{"formula": "Ca4Ag4Bi4Ge4(OH)3Se14Cl", "sg": "P21/m, No. 11", "xc": "r2SCAN+rVV10", "layer exfoliation energy [meV Å⁻²]": 32.1, "isolated-layer ionization energy IE (work function if metallic) [eV]": 3.43, "total magnetic moment per area of an isolated single layer [μB per nm²]": 0, "theoretical monolayer Eg,dir − Eg [eV]": 0.19, "theoretical bulk-to-monolayer band-gap widening [eV]": 0.00}
{"formula": "Cs2La2Te3", "sg": "R-3m, No. 166", "xc": "vdW-DF-cx", "layer exfoliation energy [meV Å⁻²]": 16.1}
{"formula": "Be2HfZrTe2", "sg": "Amm2", "xc": "r2SCAN+rVV10", "layer exfoliation energy [meV Å⁻²]": 26.1}
{"formula": "Na2TlPt3Ir3B7N7Te12", "sg": "P3", "xc": "r2SCAN+rVV10", "layer exfoliation energy [meV Å⁻²]": 25.1}
{"formula": "AlSbO3", "sg": "R-3, No. 148", "xc": "r2SCAN+rVV10", "layer exfoliation energy [meV Å⁻²]": 15.3}
{"formula": "GaAl(NH3)Se3", "sg": "P21", "xc": "rev-vdW-DF2", "layer exfoliation energy [meV Å⁻²]": 25.3}
{"formula": "GdI2 (gadolinium diiodide)", "sg": "P-3m1, No. 164", "xc": "r2SCAN+rVV10", "layer exfoliation energy [meV Å⁻²]": 13.6}
{"formula": "Co20TaSe42", "sg": "P-3, No. 147", "xc": "r2SCAN+rVV10", "layer exfoliation energy [meV Å⁻²]": 30.9, "exfoliation energy without dispersion correction [meV Å⁻²]": 11.7}
{"formula": "Bi2O3", "sg": "P-4", "xc": "r2SCAN+D4", "layer exfoliation energy [meV Å⁻²]": 23.7}
{"formula": "CaBi2O4", "sg": "I4/mmm, No. 139", "xc": "r2SCAN+rVV10", "layer exfoliation energy [meV Å⁻²]": 25.8}
{"formula": "ZnMoTeO6", "sg": "P21212, No. 18", "xc": "r2SCAN+D4", "layer exfoliation energy [meV Å⁻²]": 28.8, "exfoliation energy without dispersion correction [meV Å⁻²]": 14.8}
{"formula": "K2Sc9Te10", "sg": "P-3m1, No. 164", "xc": "r2SCAN+rVV10", "layer exfoliation energy [meV Å⁻²]": 31.6, "exfoliation energy without dispersion correction [meV Å⁻²]": 26.3}
{"formula": "Ta3S4", "sg": "P3m1, No. 156", "xc": "r2SCAN+rVV10", "layer exfoliation energy [meV Å⁻²]": 26.2, "exfoliation energy without dispersion correction [meV Å⁻²]": 1}
{"formula": "GaAlS3", "sg": "R3m, No. 160", "xc": "r2SCAN+rVV10", "layer exfoliation energy [meV Å⁻²]": 24.5}
{"formula": "Bi3SbSe6", "sg": "Pmc21", "xc": "r2SCAN+rVV10", "layer exfoliation energy [meV Å⁻²]": 25.8, "exfoliation energy without dispersion correction [meV Å⁻²]": 11.3}
{"formula": "Mg10(CN2)9Cl2", "sg": "P-3m1, No. 164", "xc": "r2SCAN+rVV10", "layer exfoliation energy [meV Å⁻²]": 15.2}
{"formula": "rhombohedral chromium trichloride", "sg": "R-3, No. 148", "xc": "r2SCAN+U+rVV10", "layer exfoliation energy [meV Å⁻²]": 12.9}
{"formula": "Nb5S8", "sg": "P312, No. 149", "xc": "r2SCAN+rVV10", "layer exfoliation energy [meV Å⁻²]": 28.8}
{"formula": "CuB2C8N8 (copper(II) tetracyanoborate)", "sg": "C2/m, No. 12", "xc": "r2SCAN+rVV10", "layer exfoliation energy [meV Å⁻²]": 25.7, "exfoliation energy without dispersion correction [meV Å⁻²]": 14.2}
{"formula": "Tl(IO3)(SeO4)", "sg": "P-1, No. 2", "xc": "r2SCAN+rVV10", "layer exfoliation energy [meV Å⁻²]": 37.9, "exfoliation energy without dispersion correction [meV Å⁻²]": 25.5}
{"formula": "Cs6OTe", "sg": "P21/m, No. 11", "xc": "r2SCAN+rVV10", "layer exfoliation energy [meV Å⁻²]": 15.9}
{"formula": "Mn3O2(TeO3)2", "sg": "C2, No. 5", "xc": "r2SCAN+U+rVV10", "layer exfoliation energy [meV Å⁻²]": 34.6, "exfoliation energy without dispersion correction [meV Å⁻²]": 16.9}
{"formula": "3R-niobium disulphide", "sg": "R3m, No. 160", "xc": "r2SCAN+D4", "layer exfoliation energy [meV Å⁻²]": 17.9, "exfoliation energy without dispersion correction [meV Å⁻²]": 5.1}
{"formula": "Ti14SnV8CH3Se42", "sg": "R3, No. 146", "xc": "r2SCAN+rVV10", "layer exfoliation energy [meV Å⁻²]": 7.0}
{"formula": "Bi2SeS3", "sg": "Cmc21", "xc": "vdW-DF-cx", "layer exfoliation energy [meV Å⁻²]": 31.1}
{"formula": "Ta5Mo5S2", "sg": "Immm, No. 71", "xc": "r2SCAN+rVV10", "layer exfoliation energy [meV Å⁻²]": 31.0, "exfoliation energy without dispersion correction [meV Å⁻²]": 6.5}
{"formula": "HfZr2S6", "sg": "P-31m, No. 162", "xc": "r2SCAN+rVV10", "layer exfoliation energy [meV Å⁻²]": 18.2}
{"formula": "GeNb4Se8", "sg": "P63mc", "xc": "r2SCAN+rVV10", "layer exfoliation energy [meV Å⁻²]": 28.7, "exfoliation energy without dispersion correction [meV Å⁻²]": 6.1}
{"formula": "UO2(SO4) (uranyl sulfate)", "sg": "P-1, No. 2", "xc": "r2SCAN+rVV10", "layer exfoliation energy [meV Å⁻²]": 12.3}
{"formula": "Ni12GaTe20Cl3", "sg": "P-3m1", "xc": "r2SCAN+rVV10", "layer exfoliation energy [meV Å⁻²]": 8.0}
{"formula": "4Hc-tantalum diselenide", "sg": "P63mc, No. 186", "xc": "r2SCAN+rVV10", "layer exfoliation energy [meV Å⁻²]": 22.7}
{"formula": "PbMn4O9", "sg": "C2/m, No. 12", "xc": "r2SCAN+U+rVV10", "layer exfoliation energy [meV Å⁻²]": 22.5, "exfoliation energy without dispersion correction [meV Å⁻²]": 8}